First-principles data

InGeP [#160] by PET-OMat-S (machine-learned potential) → ΔHf 0.0 eV atom⁻¹